First-principles data

We ran r²SCAN-D4//ωB97X-D3(BJ) on gaseous S(OtBu)2 (name: bis(tert-butoxo)sulfur) (remark: not checked against measurements) and found that its vertical IE is 7.76 eV, its adiabatic IP is 7.20 eV, its adiabatic electron affinity is 0.35 eV and its VDE of the anion is 2.35 eV.
We ran hybrid DFT (HSE06) on a vanadium-for-indium substitution in c-indium sesquioxide (charge +1, spin 1/2, on the In site with 6 O at a mean 2.19 Å, about C2 symmetry, nucleus: O with 1 V at 1.88 Å and 3 In at 2.26 to 2.38 Å, 1.88 Å from the atom with the most spin, mean of 2 alike) and found that its ¹⁷O HFC principal value A_ii (lowest in magnitude) is 0.39 MHz, its oxygen-17 hyperfine interaction tensor eigenvalue with the middle absolute value is 7.47 MHz, its ¹⁷O HFC principal value A_ii (greatest in magnitude) is 7.75 MHz and its core-polarization contribution to the ¹⁷O isotropic hyperfine coupling constant is -4.73 MHz.
We ran LC-ωPBE-D3(BJ)/SMD//B3LYP-D4 with no outer waters on the aqueous conversion of [Ge(H3SiO4)2(OH)4]²⁻ (octahedral, singlet, ligand bound by 2 O, protonated at O ×6) to [Ge(H2SiO4)(H3SiO4)(OH)3]²⁻ (trigonal bipyramidal, singlet, ligand bound by 2 O, protonated at O ×5) (balanced by liquid water; ligand, in any protonation state: silicate) (remark: not checked against measurements) and found that its standard Gibbs energy difference (products − reactants) at 25 °C is -8.8 kJ mol⁻¹.
When the aqueous cleavage of the Si-C bond of Si(OH)3-CH3 (a cluster model of a low-k organosilicate) by water (6 further explicit waters, in pure water, dissociative path) is calculated with r²SCAN-D4/SMD//B3LYP-D4 (remark: this method missed its lab check), the free energy of the pre-reaction complex with respect to the isolated reactants at 25 °C is 2.9 kJ mol⁻¹, the Gibbs energy of the first transition state relative to the separated reactants (Si-C breaks and 3 H transfers, 25 °C) is 168.3 kJ/mol, the free-energy change at 25 °C from the separated reactants to the intermediate with the bond broken and the site left vacant is 100.3 kJ mol⁻¹ and the relative Gibbs energy of the post-reaction complex (25 °C, separated reactants as zero) is -85.7 kJ mol⁻¹.
When an O atom (bonded to 1 In and 3 Zn; 3.80 Å from the defect) at an O vacancy holding one H (charge +1; as H on metal; the missing O was bonded to 3 In and 1 Zn; nearest metals In at 2.0 Å, In at 2.3 Å, Zn at 2.6 Å, In at 2.7 Å and In at 3.6 Å) in amorphous In-Zn oxide (In:Zn = 1:3) is calculated with DFT (r2SCAN) (remark: not checked against measurements; a learned potential made the glass; without the cell's charged background, about 0.2 eV higher per unit of positive charge; with the core hole its sign may differ), the O 1s binding energy shift in the initial-state approximation, relative to the O mean in the pristine film is -0.03 eV and the O 1s binding energy shift in the initial-state approximation, relative to the same atom without the defect is 0.17 eV.
When the band of the symmetric N-H stretch of weakly hydrogen-bonded NH2 bonded to Al (2 modes per cell) at the reacting site after the step N-H* + N-Hf(NH2)3* → (N)2Hf(NH2)2* + NH3 (earlier: HfCl4 binds at N-H and loses Cl as HCl, then NH3 replaces the grafted group's Cl with NH2, releasing HCl (three times)) on NH2/H-terminated AlN(10-10) (one NH2 on each surface Al, one H on each surface N) (computational cell 0.9 nm² in area) is calculated with DFT (PBEsol) (remark: not checked against measurements; the product may have lower forms; rough, from few k-points), the sum of the two in-plane components of the infrared intensity per cell is 28 km/mol.
When the reaction HCOOH* → HCOO* + H* on Rh(211) precovered with 5.6 Cl per nm² (1.07 nm² cell) is calculated with optB88-vdW//rev-vdW-DF2 (remark: not checked against measurements), the ΔE of reaction with adsorbates at infinite separation is -0.09 eV.
We ran DFT (r2SCAN) on heavily Zn-doped Si3Ge (P-4m2) with 6.25% substitution on the Ge sublattice (7.5×10²⁰ cm⁻³) (chemically ordered alloy, periodic neutral impurities, r2SCAN lattice of the undoped host) (remark: not checked against measurements) and found that its spin–orbit coupling (SOC) contribution to the depth of E_F below the valence band top for the pure host with rigid bands at the same hole density is 0.037 eV.
We ran PBEsol on r²SCAN geometries on a palladium-for-tungsten substitution in tungsten mononitride in #221 (chemical potentials bounded by the elemental phases or spontaneous vacancy formation, competing compounds not considered) (remark: not checked against measurements) and found that its solution energy of Pd under W-rich conditions, relative to bulk Pd is 3.32 eV and its solution energy of Pd under N-rich conditions, relative to bulk Pd is 2.23 eV.
We ran rev-vdW-DF2 on N(CH3)2 adsorbed on CsCl-type RuSi(110), Ru/Si termination, C precoverage 6.2 nm⁻² (slab area 0.97 × 10⁻¹⁴ cm² per cell) (remark: the surface itself rearranges; may include a further rebuilding of the surface) and found that its shortest N–Si bond length between adsorbate and surface is 1.71 Å, its largest C-H bond length inside the adsorbate is 1.11 Å and its largest C-N bond length inside the adsorbate is 1.46 Å.
When a Ga atom (bonded to 4 O at 1.80 to 1.91 Å; 2.5 Å from the defect's centre; 0.5 Å into the amorphous In3GaZn2O8 from the interface) at an O vacancy with added F (charge +1; 1.8 Å into the amorphous Al2O3 from the interface) in a stack of amorphous Al2O3 on amorphous In3GaZn2O8 is calculated with PBEsol ΔSCF on HSE06 geometries (remark: atoms' shifts narrowly missed their lab check; one small model of the interface; includes a wider rearrangement of the stack), the Ga 2p core-level shift with respect to the mean binding energy in the interior of a-In3GaZn2O8 without the defect is 0.26 eV, the initial-state Ga 2p CLS vs. the mean line of the defect-free a-In3GaZn2O8 interior is 0.09 eV and the total minus initial-state Ga 2p BE shift, both measured from the mean line inside the amorphous In3GaZn2O8 with the defect absent is 0.17 eV.
When the vapor-phase ligand metathesis of ZrHF3 with BH3 giving ZrH2F2 and BH2F is calculated with collision-limit rate theory on ωB97M-V//ωB97X-D3(BJ) (remark: not checked against measurements; no saddle was found, and the real rate may be far lower; the pair may be trapped as a complex), the upper bound on log10(k_∞/cm³ molecule⁻¹ s⁻¹) at 100 °C is -19.9, the upper bound on log10(k_∞/cm³ molecule⁻¹ s⁻¹) at 200 °C is -17.5, the upper bound on log10(k_∞/cm³ molecule⁻¹ s⁻¹) at 300 °C is -15.9 and the upper bound on log10(k_∞/cm³ molecule⁻¹ s⁻¹) at 400 °C is -14.8.
We ran RPBE//rev-vdW-DF2 on adsorbed Rh(PF3) on RhAl(110) (mixed Al/Rh termination, Al(CH3) precoverage 4.0 nm⁻²) (slab area 1.01 × 10⁻¹⁴ cm² per cell) (remark: the same calculation in rev-vdW-DF2 missed its lab check on clean surfaces) and found that its E_form using solid Rh and HF, PH3 and H2 gases as references is -2.44 eV and its E_ads − E_ads(clean surface), positive if weaker is -0.92 eV.
We ran transition-state theory on HSE06-D3(BJ)//r²SCAN+rVV10 with a ωB97M-V cluster correction on the reaction SiH2Cl* + H* → SiH2* + HCl(g) (elimination from an adsorbed fragment; the group's Cl leaves with the other site's H) at two bonded surface atoms (Si-SiH2Cl and C-H) on 4H-SiC(11-20) passivated with hydrogen except at the sites involved (simulation box cross-sectional area: 1.07 nm2) (remark: not checked against measurements; the reference surface relaxed to a lower form) and found that its log₁₀[k(1100 °C)/s⁻¹] for the barrier-crossing step is -0.2, its log₁₀[k(1350 °C)/s⁻¹] for the barrier-crossing step is 1.9 and its log₁₀[k(1600 °C)/s⁻¹] for the barrier-crossing step is 3.4.
We ran hybrid DFT (HSE06) on Sc on Hf's site next to Sc on Hf's site in HfZrO4 in Pc (polar orthorhombic phase, Hf and Zr in alternate (001) planes, charge -1, spin 1/2, about C1 symmetry, nucleus: O with 1 Hf at 2.02 Å, 1 Zr at 2.12 Å and 1 Sc at 2.16 Å, 2.68 Å from the atom with the most spin) (remark: this charge is never the stable one) and found that its ¹⁷O HFC principal value A_ii (lowest in magnitude) is 0.37 MHz, its oxygen-17 hyperfine interaction tensor eigenvalue with the middle absolute value is 0.59 MHz, its ¹⁷O HFC principal value A_ii (greatest in magnitude) is -19.8 MHz and its core-polarization contribution to the ¹⁷O isotropic hyperfine coupling constant is 5.51 MHz.
We ran ωB97X-D3(BJ) on the gas-phase abstraction W((CH3)3CN)2(N(CH3)2)2 + H → W((CH3)3CN)2(CH3NCH2)(N(CH3)2) + H2 and found that its partial atomic charge (Hirshfeld) on W in product 1 is 0.65 e, its interatomic distance for the second product's new H-H bond is 0.76 Å and its H–H Mayer bond order (newly formed bond, second product) is 1.00.
We ran r²SCAN ΔSCF on r²SCAN+rVV10 geometries on a Cl atom (in Cl2Hf; bonded to Hf, and to Zr of the surface) of the adsorbed product of the step O-H* + O-HfCl3* → (O)2HfCl2* + HCl (earlier: HfCl4 binds at O-H and loses Cl as HCl) on surface-hydroxylated m-ZrO2(-111) (4.5 OH_br/nm²) (adsorbate coverage of 0.75 per nm²) (remark: its lab check passed, but had no case like this; the product may have lower forms) and found that its Cl 2p3/2 core-level binding energy (CLBE, from the surface's pre-adsorption vacuum level, aligned to one measured peak) is 203.21 eV.
When Be/Zr co-substituted wurtzite GaN with cation-site fractions of 8.33% Be and 8.33% Zr (zero stress, single Ga40Be4Zr4N48 SQS, homogeneous polarization switching via the nonpolar h-BN-like phase) is calculated with r²SCAN+rVV10, the average anion displacement relative to the cations is 1.237 Å and the effective charge of an anion over its travel is -2.97 e.
When Co substituting for Si at the (101) twin boundary in C54 TiSi2 (one solute atom per 0.80 nm², with a the shortest axis and c the longest) is calculated with DFT (PBEsol) (remark: not checked against measurements), the effect of solute on work of separation, per solute atom, Rice-Wang (positive = cohesion-enhancing, negative = embrittling), ground-state solute site on either fracture surface is -0.65 eV.
When HfO2:(Si,Ce) in the polar Pca2₁ phase, on 3.12% and 3.12% of cation sites respectively (fully relaxed, one Hf30SiCeO64 SQS, lowest unconstrained polarization switching pathway found for 32 f.u.) is calculated with DFT (r2SCAN) (remark: not checked against measurements; the saddle is unconfirmed), the transition-state energy for polarization switching, relative to the initial polar state is 22.7 meV per formula unit.
When an O atom (bonded to 2 In and 2 Zn at 2.02 to 2.27 Å) in amorphous In-Ga-Zn-O (In:Ga:Zn = 5:1:3) (defect-free, melt-quenched sample 6) is calculated with r²SCAN with semicore states (remark: such values missed their lab check; a learned potential made the glass), the C_Q(¹⁷O) is 3.20 MHz.
When Os on Ti's site in tetragonal SrTiO3 in I4/mcm (charge 0, spin 1, about C1 symmetry, nucleus: O with 1 Ti at 1.89 Å, 1 Os at 2.00 Å and 2 Sr at 2.69 to 2.70 Å, 2.0 Å from the atom with the most spin) is calculated with DD-PBE0 on HSE06 geometries (remark: some of the distortion may be the host's own), the ¹⁷O Fermi contact term is 0.06 MHz, the anisotropic ¹⁷O hyperfine coupling constant b (A∥ = a + 2b) is -2.73 MHz, the eQV_zz/h at the ¹⁷O nucleus is -3.53 MHz and the integrated spin magnetization in the atom's Voronoi volume is 0.048 electrons.
When an O interstitial defect near the Al2O3–Al0.25Ga0.75N(0001) interface (4.8 Å into the Al0.25Ga0.75N from interface 1, the Ga face, (0001), of Al0.25Ga0.75N against Al2O3, bonded to 2 Al + 2 Ga at charge +2, bonded to 3 Al at charge -2) is calculated with hybrid DFT (HSE06) (remark: one site in one model; the defect moves or rebonds away from this site), the net magnetic moment (spin only) in charge state +2 is 2 μ_B, the nearest-neighbor distance of the O atom, to Al, charge state +2 is 1.920 Å, the IAO charge of the O atom, charge state +2 is -0.76 e and the maximum on-site spin moment from Hirshfeld partitioning, on N, charge state +2 is 0.78 μ_B.
We ran G0W0@ωB97X-D3(BJ)//ωB97X-D3(BJ) on gaseous SiH(NH2)2 (name: diamidohydridosilicon) (remark: not checked against measurements) and found that its E_B of occupied level 13 (numbered from the HOMO, degenerate levels grouped) is 27.1 eV.